DFT results

C₇H₆BrN₃O₄S₂ (space group P1, #1)
functional: r2SCAN+D3(BJ)
shear modulus (VRH average): 9.30 GPa
Young's modulus (Voigt–Reuss–Hill average): 23.93 GPa
Voigt-Reuss-Hill Poisson ratio ν_VRH: 0.287

AlNaTe₂ (space group P3̄m1, #164)
functional: SevenNet-0+D3(BJ) (machine-learned potential)
shear modulus (VRH average): 19.01 GPa
Young's modulus (Voigt–Reuss–Hill average): 50.24 GPa
elastic constant C11: 67.66 GPa
elastic constant C12: 35.70 GPa
elastic constant C13: 32.47 GPa
elastic constant C33: 87.87 GPa

Au₂Se₃Si (space group Cc, #9)
functional: DFT-r2SCAN
shear modulus (VRH average): 14.35 GPa
Young's modulus (Voigt–Reuss–Hill average): 34.35 GPa
Voigt-Reuss-Hill Poisson ratio ν_VRH: 0.197
speed of sound (longitudinal, polycrystalline): 2.284 km/s
S-wave velocity of the polycrystalline material: 1.403 km/s

Ge₃Se₁₂Sn₂Zr (space group P1, #1)
functional: MACE-MPA-0 (machine-learned potential)
shear modulus (VRH average): 8.34 GPa
Young's modulus (Voigt–Reuss–Hill average): 20.20 GPa
Voigt-Reuss-Hill Poisson ratio ν_VRH: 0.210
speed of sound (longitudinal, polycrystalline): 2.242 km/s
S-wave velocity of the polycrystalline material: 1.358 km/s
Debye temperature (elastic): 143.1 K

HfMgPtZn (space group P4̄2m, #111)
functional: PET-OMat-S (machine-learned potential)
shear modulus (VRH average): 42.83 GPa
Young's modulus (Voigt–Reuss–Hill average): 114.7 GPa
highest Γ-point phonon frequency of the simulation cell: 278.9 cm⁻¹
energy difference ΔE with respect to the F4̄3m ordered configuration: 26.50 meV atom⁻¹
Voigt-Reuss-Hill Poisson ratio ν_VRH: 0.339
speed of sound (longitudinal, polycrystalline): 3.978 km/s

Co₂Cu₂In₃Sb₃ (space group P3m1, #156)
functional: PET-OMat-S (machine-learned potential)
shear modulus (VRH average): 27.96 GPa
Young's modulus (Voigt–Reuss–Hill average): 74.36 GPa
elastic constant C11: 109.6 GPa
elastic constant C12: 62.47 GPa
elastic constant C13: 56.21 GPa
elastic constant C33: 90.31 GPa

In5P2As2Sb (space group R3m)
functional: PET-OMAD-S (machine-learned potential)
shear modulus (VRH average): 24.46 GPa
Young's modulus (Voigt–Reuss–Hill average): 63.69 GPa
elastic constant C11: 90.08 GPa
elastic constant C12: 37.35 GPa
elastic constant C13: 31.68 GPa
elastic constant C33: 100.8 GPa

F₇PSn (space group P1̄, #2)
functional: r2SCAN+rVV10
shear modulus (VRH average): 16.41 GPa
Young's modulus (Voigt–Reuss–Hill average): 41.02 GPa
Voigt-Reuss-Hill Poisson ratio ν_VRH: 0.250

AgInMg₅ (space group P4/mmm, #123)
functional: MACE-MPA-0 (machine-learned potential)
shear modulus (VRH average): 18.14 GPa
Young's modulus (Voigt–Reuss–Hill average): 46.90 GPa
elastic constant C11: 65.52 GPa
elastic constant C12: 16.49 GPa
elastic constant C13: 31.51 GPa
elastic constant C33: 49.73 GPa

SSe₇Sn₃Ti (space group Cm, #8)
functional: rVV10
shear modulus (VRH average): 15.19 GPa
Young's modulus (Voigt–Reuss–Hill average): 38.88 GPa
Voigt-Reuss-Hill Poisson ratio ν_VRH: 0.280

Pd6Se (space group R-3m)
functional: PET-OMat-S (machine-learned potential)
shear modulus (VRH average): 18.09 GPa
Young's modulus (Voigt–Reuss–Hill average): 52.17 GPa
elastic constant C11: 203.5 GPa
elastic constant C12: 141.9 GPa
elastic constant C13: 101.7 GPa
elastic constant C33: 245.5 GPa

Sr4Ni3Sb (space group Pmm2)
functional: MACE-MPA-0 (machine-learned potential)
shear modulus (VRH average): 17.42 GPa
Young's modulus (Voigt–Reuss–Hill average): 43.92 GPa
Voigt-Reuss-Hill Poisson ratio ν_VRH: 0.260
speed of sound (longitudinal, polycrystalline): 3.371 km/s
S-wave velocity of the polycrystalline material: 1.919 km/s
Debye temperature (elastic): 208.1 K

Al₃As₂CuS₂ (space group P4̄m2, #115), constrained to the CuAl₃As₂Se₂ lattice
functional: PET-OMat-S (machine-learned potential)
shear modulus (VRH average): 35.30 GPa
Young's modulus (Voigt–Reuss–Hill average): 84.97 GPa
elastic constant C11: 105.5 GPa
elastic constant C12: 10.73 GPa
elastic constant C13: 30.15 GPa
elastic constant C33: 77.29 GPa

AgCr₆Se₈ (space group R3̄, #148)
functional: PET-OMat-S (machine-learned potential)
shear modulus (VRH average): 33.01 GPa
Young's modulus (Voigt–Reuss–Hill average): 84.53 GPa
elastic constant C11: 94.34 GPa
elastic constant C12: 33.96 GPa
elastic constant C13: 41.62 GPa
elastic constant C33: 182.7 GPa

Sc3IrZn2 (space group P4/mmm)
functional: PET-OMat-S (machine-learned potential)
shear modulus (VRH average): 41.88 GPa
Young's modulus (Voigt–Reuss–Hill average): 109.3 GPa
elastic constant C11: 123.3 GPa
elastic constant C12: 84.35 GPa
elastic constant C13: 76.56 GPa
elastic constant C33: 117.3 GPa

PdGeS (space group Pca21)
functional: DFT-PBEsol
shear modulus (VRH average): 62.91 GPa
Young's modulus (Voigt–Reuss–Hill average): 162.2 GPa
median photon energy of the optical transitions: 2.213 eV
Voigt-Reuss-Hill Poisson ratio ν_VRH: 0.289
speed of sound (longitudinal, polycrystalline): 5.519 km/s